τ-boride V2Co21B6 | DFT (r2SCAN) | single-axis rms displacement u_rms (V, 0 K): 0.041 Å | single-axis rms displacement u_rms (Co, 0 K): 0.038 Å | single-axis rms displacement u_rms (B, 0 K): 0.057 Å